First-principles data

[DD-PBE0 on HSE06 geometries] MgO (magnesium oxide), B-on-Mg substitution adjacent to a vacant O site, charge 0, spin 1/2, about Cs symmetry: total net spin on boron atoms = 0.50 electrons, total net spin on magnesium atoms = 0.27 electrons, total net spin on oxygen atoms = 0.23 electrons